Computed values

- Al2Sc intermetallic (space group Fd-3m), Al vacancy: PBEsol + dilute-defect thermodynamics (remark: not checked against measurements) effective formation energy at low temperature (stoichiometric crystal) 1.50 eV
- PdAl intermetallic (space group P2_13), Al self-interstitial: r2SCAN + dilute-defect thermodynamics (remark: not checked against measurements) effective formation energy at low temperature (stoichiometric crystal) 3.87 eV
- Al3Li intermetallic (space group Pm-3m), Al self-interstitial, displacing one Li atom from its lattice site: PBEsol + dilute-defect thermodynamics (remark: not checked against measurements; defects are too plentiful for the dilute model) effective formation energy at low temperature (stoichiometric crystal) 2.18 eV
- Al2Y (space group Fd-3m), interstitial Al: r2SCAN + dilute-defect thermodynamics (remark: not checked against measurements; a host atom left its site as it relaxed) effective formation energy at low temperature (stoichiometric crystal) 3.88 eV
- ScAl intermetallic (space group Pm-3m), Sc antisite on the Al site: PBEsol + dilute-defect thermodynamics (remark: not checked against measurements; it's magnetic in only some functionals) effective formation energy at low temperature (stoichiometric crystal) 0.77 eV
- Pd2Si (space group P-62m), Si on Pd's site, the 3f Pd site: PBEsol + dilute-defect thermodynamics (remark: not checked against measurements; the crystal distorts easily, so it may depend on the cell; may depend on the cell's size) effective formation energy at low temperature (stoichiometric crystal) 2.53 eV
- dihafnium silicide (Hf2Si) (space group I4/mcm), Si vacancy: RPBE + dilute-defect thermodynamics (remark: not checked against measurements) effective formation energy at low temperature (stoichiometric crystal) 2.45 eV
- calcium disilicide (CaSi2) (space group R-3m), off-center substitutional Ca at the Si site, Si site, Wyckoff 6c, nearest neighbor Si, dNN = 2.38 Å: PBEsol + dilute-defect thermodynamics (remark: not checked against measurements; a host atom left its site as it relaxed) effective formation energy at low temperature (stoichiometric crystal) 4.09 eV
- AuAl intermetallic (space group P2_1/m), Au vacancy, Au 2e site, nearest neighbor Al at 2.59 Å, β = 92°: RPBE + dilute-defect thermodynamics (remark: not checked against measurements) effective formation energy at low temperature (stoichiometric crystal) 0.65 eV
- diplatinum silicide (Pt2Si) (space group I4/mmm), Pt self-interstitial: RPBE + dilute-defect thermodynamics (remark: not checked against measurements; may depend on the cell's size) effective formation energy at low temperature (stoichiometric crystal) 2.59 eV
- scandium monosilicide (ScSi) (space group Cmcm), Si vacancy: r2SCAN + dilute-defect thermodynamics (remark: not checked against measurements; it's magnetic in only some functionals) effective formation energy at low temperature (stoichiometric crystal) 2.12 eV
- calcium monosilicide (CaSi) (space group Cmcm), Ca vacancy: PBEsol + dilute-defect thermodynamics (remark: not checked against measurements) effective formation energy at low temperature (stoichiometric crystal) 1.58 eV
- Al2La intermetallic (space group Fd-3m), La antisite on the Al site: RPBE + dilute-defect thermodynamics (remark: not checked against measurements) effective formation energy at low temperature (stoichiometric crystal) 1.83 eV
- Cu2Al3 intermetallic (space group P-3m1), Cu vacancy: PBEsol + dilute-defect thermodynamics (remark: not checked against measurements) effective formation energy at low temperature (stoichiometric crystal) 0.25 eV
- Al5Mo intermetallic (space group R-3c), Mo self-interstitial: PBEsol + dilute-defect thermodynamics (remark: not checked against measurements; a host atom left its site as it relaxed; may depend on the cell's size) effective formation energy at low temperature (stoichiometric crystal) 6.20 eV
- Al3Zr (space group I4/mmm), Al on Zr's site, D023 structure: r2SCAN + dilute-defect thermodynamics (remark: not checked against measurements) effective formation energy at low temperature (stoichiometric crystal) 2.10 eV
- OsAl intermetallic (space group Pm-3m), Al self-interstitial: r2SCAN + dilute-defect thermodynamics (remark: not checked against measurements; a host atom left its site as it relaxed; may not be converged with the cell's size) effective formation energy at low temperature (stoichiometric crystal) 6.22 eV
- rhodium aluminide (RhAl) (space group Pm-3m), Rh self-interstitial: PBEsol + dilute-defect thermodynamics (remark: not checked against measurements; a host atom left its site as it relaxed; may not be converged with the cell's size) effective formation energy at low temperature (stoichiometric crystal) 7.49 eV
- ruthenium silicide Ru2Si (space group Pnma), Si antisite on the Ru site, Ru site, Wyckoff 4c, nearest neighbor Si, dNN = 2.45 Å: r2SCAN + dilute-defect thermodynamics (remark: not checked against measurements) effective formation energy at low temperature (stoichiometric crystal) 1.04 eV
- trimolybdenum silicide (Mo3Si) (space group Pm-3n), Si self-interstitial: RPBE + dilute-defect thermodynamics (remark: not checked against measurements; a host atom left its site as it relaxed) effective formation energy at low temperature (stoichiometric crystal) 6.05 eV
- titanium monosilicide (TiSi) (space group Pnma), Ti antisite on the Si site: RPBE + dilute-defect thermodynamics (remark: not checked against measurements; it's magnetic in only some functionals) effective formation energy at low temperature (stoichiometric crystal) 3.17 eV
- Al3V (space group I4/mmm), V on Al's site, the 4d Al site, D022 structure: PBEsol + dilute-defect thermodynamics (remark: not checked against measurements; it's magnetic in only some functionals) effective formation energy at low temperature (stoichiometric crystal) 1.60 eV
- platinum monosilicide (PtSi) (space group Pnma), Pt vacancy: r2SCAN + dilute-defect thermodynamics (remark: not checked against measurements; the crystal distorts easily, so it may depend on the cell) effective formation energy at low temperature (stoichiometric crystal) 0.28 eV
- CoSi (space group P213), Si vacancy: r2SCAN + dilute-defect thermodynamics (remark: not checked against measurements; it's magnetic in only some functionals) effective formation energy at low temperature (stoichiometric crystal) 1.40 eV
- RuAl (space group Pm-3m), Al on Ru's site: RPBE + dilute-defect thermodynamics (remark: not checked against measurements) effective formation energy at low temperature (stoichiometric crystal) 1.04 eV
- Ni2Al3 (space group P-3m1), Al vacancy, the 1a Al site: PBEsol + dilute-defect thermodynamics (remark: not checked against measurements) effective formation energy at low temperature (stoichiometric crystal) 2.93 eV
- lanthanum disilicide (LaSi2) (space group I4_1/amd), La self-interstitial: RPBE + dilute-defect thermodynamics (remark: not checked against measurements; may not be converged with the cell's size) effective formation energy at low temperature (stoichiometric crystal) 6.80 eV
- osmium monosilicide (OsSi) (space group Pm-3m), Si vacancy: RPBE + dilute-defect thermodynamics (remark: not checked against measurements; may not be converged with the cell's size) effective formation energy at low temperature (stoichiometric crystal) 0.94 eV
- Al8Mo3 (space group C2/m), Al on Mo's site, the 2a Mo site, cell with β = 101°: PBEsol + dilute-defect thermodynamics (remark: not checked against measurements) effective formation energy at low temperature (stoichiometric crystal) 2.76 eV
- scandium trialuminide (Al3Sc) (space group Pm-3m), Al vacancy: RPBE + dilute-defect thermodynamics (remark: not checked against measurements) effective formation energy at low temperature (stoichiometric crystal) 1.06 eV
- Al6Re intermetallic (space group Cmcm), Re antisite on the Al site, aluminum site at Wyckoff position 8e: r2SCAN + dilute-defect thermodynamics (remark: not checked against measurements) effective formation energy at low temperature (stoichiometric crystal) 2.40 eV
- pentamolybdenum trisilicide (Mo5Si3) (space group I4/mcm), Si vacancy, Wyckoff position 4a of Si: PBEsol + dilute-defect thermodynamics (remark: not checked against measurements) effective formation energy at low temperature (stoichiometric crystal) 1.64 eV